Calculations on Al2(CN2)3 (R-3c) with Boltzmann equation in r2SCAN yield a share of the lattice thermal conductivity that is tunnelling between modes at 300 K by the Boltzmann equation in r2SCAN of 4.69 %, a ratio of the best direction's lattice thermal conductivity to the worst's at 300 K by the Boltzmann equation in r2SCAN of 1.48, a lattice thermal conductivity in its worst direction at 300 K by the Boltzmann equation in r2SCAN of 12.83 W/(m K), a mean width of the phonons, as a share of their frequency, at 300 K by the Boltzmann equation in r2SCAN of 1.11 % and a mean lattice thermal conductivity in r2SCAN at 300 K of 14.9 W/(m K). With DFT-r2SCAN, we obtain for Sc7Se6Te8Y6 (#148) a density of 5.52 g/cm³, an energy above competing phases of 85 meV/atom, a cohesive energy of 4.82 eV/atom and a states at Fermi level of 0.43 per eV per atom.